{"compound": "Sn2ZrHfSe8", "system": "two-dimensional structure", "method": "MACE-MPA-0 (machine-learned potential)", "E_mix (reference: ZrSnSe4 and HfSnSe4 sheets of the same type) [meV/atom]": 1.102}